Computed values

formula; space group; method; remark; hole mass (harmonic mean over directions) [m_e]
C6H8In2O4; P-1, no. 2; HSE06+D3(BJ); doubtful; 1.358